Simulation summary

Compound & Space group & System & Method & Remark & Result \\
\hline
Au$_{2}$MoTi$_{5}$ & P$\bar{4}$m2, tetragonal & - & DFT-PBEsol & - & atomic volume 16 Å³ per atom \\
IrZr$_{2}$ & I4/mcm, tetragonal & +1.5% shear strain between [100] and [001] & hybrid DFT (HSE06) & without LO-TO splitting & highest optical phonon frequency at Γ 206 cm-1 \\